crystal	symmetry	method	energy of formation [eV/atom]
GaZr6N4	Cmcm	DFT-PBEsol	-1.56
KEr2CuSe4	Cmcm	DFT-r2SCAN	-1.75
Mn5Co4Al9	C2/m	DFT-r2SCAN	-0.39
AgLi2F4	No. 15	DFT-r2SCAN	-2.36
Hg4TeSeS2	No. 121	r2SCAN+rVV10	-0.18
GaTa2	No. 136	DFT-r2SCAN	-0.28
Cu3GdBa2O7	No. 47	DFT-r2SCAN	-2.03
InSbSe	No. 55	r2SCANh	-0.50